Simulation summary

zinc-blende GaAs in F-43m, interstitial Ta, charge +2, spin 3/2, about Td symmetry, nucleus: Ga with 4 As at 2.44 to 2.47 Å, 6.22 Å from the atom with the most spin, mean of 12 alike by PBEsol on HSE06 geometries → spin density integrated over the atom's Voronoi cell 0.003 electrons
4H-SiC in P6<sub>3</sub>mc, no. 186, Mo<sub>Si</sub>, 4H polytype, charge -1, spin 3/2, on the quasi-cubic site of Si, about Cs symmetry, nucleus: Si with 4 C at 1.85 to 1.91 Å, 3.16 Å from the atom with the most spin, mean of 2 alike by PBEsol on HSE06 geometries → spin density integrated over the atom's Voronoi cell 0.038 electrons
Si, Mn<sub>i</sub>-Ga<sub>Si</sub> complex, charge 0, spin 2, about Cs symmetry, nucleus: Si with 4 Si at 2.34 to 2.43 Å and 1 Mn at 2.45 Å, 2.45 Å from the atom with the most spin by DD-PBE0 on HSE06 geometries → spin density integrated over the atom's Voronoi cell 0.046 electrons
rutile SnO2 in P42/mnm, Mn on Sn's site, charge 0, spin 3/2, about D2h symmetry, nucleus: Sn with 6 O at 2.05 to 2.09 Å, 3.67 Å from the atom with the most spin, mean of 4 alike by PBEsol on HSE06 geometries → spin density integrated over the atom's Voronoi cell 0.002 electrons
monoclinic HfO2 in P21/c, Sc on Hf's site next to Y on Hf's site, charge -1, spin 1/2, about C1 symmetry, nucleus: Hf with 7 O at 2.02 to 2.21 Å, 2.17 Å from the atom with the most spin by PBEsol on HSE06 geometries (remark: this charge is never the stable one) → spin density integrated over the atom's Voronoi cell -0.011 electrons
bixbyite Y<sub>2</sub>O<sub>3</sub>, Si<sub>Y</sub>-Si<sub>Y</sub> complex, charge +1, spin 1/2, on the Y site with 6 O at a mean 2.28 Å and the Y site with 6 O at a mean 2.28 Å, about C1 symmetry, nucleus: Y with 6 O at 2.25 to 2.81 Å, 3.82 Å from the atom with the most spin by HSE06 (remark: this charge is never the stable one) → spin density integrated over the atom's Voronoi cell 0.209 electrons, PAW-sphere s spin population of the atom 0.014 electrons, net p-electron spin within the atom's projector augmented-wave sphere 0.041 electrons, d-projected spin magnetization within the atom's PAW sphere 0.087 electrons, N<sub>f</sub>↑ − N<sub>f</sub>↓ in the atom's PAW sphere 0.003 electrons
alpha-quartz SiO2 in P3221, Al on Si's site next to interstitial Li, charge -1, spin 1/2, about C1 symmetry, nucleus: Al with 4 O at 1.70 to 1.76 Å and 1 Li at 2.56 Å, part of the defect, 5.06 Å from the atom with the most spin by PBEsol on HSE06 geometries (remark: this charge is never the stable one) → spin density integrated over the atom's Voronoi cell 0.000 electrons
alpha-Al2O3 in R-3c, Y on Al's site next to a vacancy of Al, charge 0, spin 1/2, about C1 symmetry, nucleus: Y with 7 O at 2.09 to 2.83 Å, part of the defect, 7.11 Å from the atom with the most spin by PBEsol on HSE06 geometries (remark: a lower, rearranged state exists) → spin density integrated over the atom's Voronoi cell 0.000 electrons
InP, H<sub>i</sub>-O<sub>P</sub> complex, charge +1, spin 1/2, about C3v symmetry, nucleus: In with 1 O at 2.39 Å, 3 P at 2.52 to 2.55 Å and 1 H at 2.70 Å, 2.7 Å from the atom with the most spin, mean of 3 alike by r²SCAN on HSE06 geometries (remark: this charge is never the stable one) → spin density integrated over the atom's Voronoi cell 0.020 electrons
hexagonal La<sub>2</sub>O<sub>3</sub>, H<sub>i</sub>-Hf<sub>La</sub> complex, charge -1, spin 1/2, about Cs symmetry, nucleus: La with 7 O at 2.36 to 2.84 Å, 3.86 Å from the atom with the most spin by DD-PBE0 on HSE06 geometries (remark: a lower, rearranged state exists; the cell is far too small for this state) → spin density integrated over the atom's Voronoi cell 0.061 electrons
GaP, Pt<sub>Ga</sub>, charge -2, spin 1/2, about Cs symmetry, nucleus: P with 3 Ga at 2.31 to 2.33 Å and 1 Pt at 2.32 Å, 2.32 Å from the atom with the most spin, mean of 2 alike by DD-PBE0 on HSE06 geometries → spin density integrated over the atom's Voronoi cell 0.051 electrons
C in Fd-3m, no. 227, Y<sub>C</sub>, charge 0, spin 1/2, about Cs symmetry, nucleus: Y with 12 C at 1.94 to 2.65 Å, part of the defect, 1.94 Å from the atom with the most spin by PBEsol on HSE06 geometries → spin density integrated over the atom's Voronoi cell 0.132 electrons
zinc-blende SiGe, Au<sub>Si</sub>, an ordered alloy, charge +1, spin 1, about C1 symmetry, nucleus: Ge with 3 Si at 2.38 to 2.41 Å and 1 Au at 2.49 Å, 2.49 Å from the atom with the most spin by HSE06 (remark: the ground state is unsure) → spin density integrated over the atom's Voronoi cell 0.234 electrons, PAW-sphere s spin population of the atom 0.012 electrons, net p-electron spin within the atom's projector augmented-wave sphere 0.123 electrons, d-projected spin magnetization within the atom's PAW sphere 0.004 electrons
Si2N2O in Cmc21, N on O's site next to O on N's site, charge +1, spin 1/2, about C1 symmetry, nucleus: Si with 3 N at 1.66 to 1.70 Å and 1 O at 1.78 Å, 1.66 Å from the atom with the most spin by DD-PBE0 on HSE06 geometries → spin density integrated over the atom's Voronoi cell 0.002 electrons
HfZrO<sub>4</sub> in Pc, no. 7, H<sub>i</sub>-La<sub>Zr</sub> complex, polar orthorhombic phase, Hf and Zr in alternate (001) planes, charge +1, spin 1/2, about C1 symmetry, nucleus: Hf with 7 O at 2.02 to 2.34 Å, 2.08 Å from the atom with the most spin by DD-PBE0 on HSE06 geometries (remark: a lower, rearranged state exists) → spin density integrated over the atom's Voronoi cell -0.011 electrons
β-Si3N4 in P63/m, Ge on Si's site next to P on Si's site, charge 0, spin 1/2, about C1 symmetry, nucleus: Si with 4 N at 1.74 Å, 4.52 Å from the atom with the most spin by DD-PBE0 on HSE06 geometries (remark: this charge is never the stable one) → spin density integrated over the atom's Voronoi cell 0.005 electrons